First-principles data

r²SCAN+rVV10 predicts that the reaction PH3(g) → PH2* + H* (dissociative adsorption; PH2 goes to the Ga atom and H to the As atom) at two bonded surface atoms (bare Ga and bare As) on adsorbate-free GaAs(110) at an in-plane lattice strain of +3.0% (1.44 nm² surface cell) has a Bader net atomic charge on the reacting As atom, transition state of -0.61 e, a Bader net atomic charge on the reacting Ga atom, transition state of 0.75 e, a Bader net atomic charge on the reacting P atom, transition state of 0.82 e and a Bader net atomic charge on the reacting H atom, transition state of 0.02 e.